First-principles data

Compound  Space group  Functional  Remark  Result
Pd3Ag4Au4  Amm2  r2SCAN  -  plasma frequency 5.13 eV; rms Fermi velocity 7.74 ×10⁵ m/s; resistivity times mean free path 15.4 ×10⁻¹⁶ Ω m²; lowest plasma frequency 4.44 eV; highest plasma frequency 5.44 eV; resistivity times mean free path along best axis 14.1 ×10⁻¹⁶ Ω m²
Pd$_{16}$Se$_7$  I$\bar{4}$3m, No. 217  r2SCAN  metallic, and in good metals electrons carry most of the heat  bulk over shear modulus 4.52; longitudinal sound speed 4.18 km/s; transverse sound speed 1.73 km/s; mean sound speed 1.95 km/s; Debye temperature 225 K; minimum lattice thermal conductivity 0.64 W/(m K)
Pt4SnGe  C2/c  r2SCAN  -  field gradient Vzz (Sn) 22.2 ×10²¹ V/m²; field gradient's asymmetry (Sn) 0.20; field gradient Vzz (Ge) 3.69 ×10²¹ V/m²; field gradient's asymmetry (Ge) 0.99; quadrupole coupling size (Ge) 17.5 MHz; highest NQR line (Ge) 2.67 MHz
Ca$_2$RuOsO$_6$  P2$_1$/m, No. 11  r2SCAN  -  nearest neighbours (Os–O) 1.97 Å; nearest neighbours (Ru–O) 1.98 Å; nearest neighbours (Ca–O) 2.30 Å
CsAtCl$_2$  R$\bar{3}$m, No. 166  r2SCAN+rVV10  -  field gradient Vzz (Cl) 19.9 ×10²¹ V/m²; field gradient's asymmetry (Cl) 0.00; quadrupole coupling size (Cl) 39.3 MHz; highest NQR line (Cl) 19.6 MHz
WCrRuPt  Pmmm  r2SCAN  -  states at Fermi level with spin-orbit coupling 0.48 per eV per atom; cohesive energy with spin-orbit coupling 5.69 eV/atom
MnNb(PO$_4$)$_2$  P2$_1$/m, No. 11  r2SCAN+U  -  formation energy -2.53 eV per atom
Y$_2$Pd$_4$InGe$_3$  P$\bar{4}$m2, No. 115  r2SCAN  -  colour CIELAB (L*) 76; colour CIELAB (a*) 7; colour CIELAB (b*) 9; colour CIELAB (C*) 11